Computed values

Within hybrid DFT (HSE06), the C(O)–H(i) complex in α-quartz silicon(IV) oxide (space group P3_221, no. 154) (charge 0, spin 1/2, about C1 symmetry, nucleus: H with 1 C at 1.08 Å, part of the defect, 1.08 Å from the atom with the most spin) is found to have a weakest principal component of the ¹H hyperfine interaction of -20.9 MHz, a ¹H principal hyperfine coupling constant (intermediate in magnitude) of -53.9 MHz and a ¹H A-tensor principal component of greatest magnitude of -91.1 MHz. The Fe(Ga)–H(i) complex in wurtzite gallium mononitride (space group P6_3mc, no. 186) (charge +1, spin 5/2, about C3v symmetry, nucleus: H with 1 N at 1.01 Å and 1 Fe at 2.04 Å, part of the defect, 2.04 Å from the atom with the most spin) was studied in hybrid DFT (HSE06), where its weakest principal component of the ¹H hyperfine interaction equals -11.0 MHz, its ¹H principal hyperfine coupling constant (intermediate in magnitude) equals -11.0 MHz and its ¹H A-tensor principal component of greatest magnitude equals 15.4 MHz. The P(Si)–H(i) complex in 4H-carborundum (4H polytype, charge +1, spin 1/2, on the hexagonal site of Si, about C3v symmetry, nucleus: H with 1 C at 1.09 Å and 1 P at 1.75 Å, part of the defect, 1.75 Å from the atom with the most spin) was studied in hybrid DFT (HSE06) (remark: this charge is never the stable one), where its weakest principal component of the ¹H hyperfine interaction equals 15.0 MHz, its ¹H principal hyperfine coupling constant (intermediate in magnitude) equals -26.7 MHz and its ¹H A-tensor principal component of greatest magnitude equals -26.7 MHz.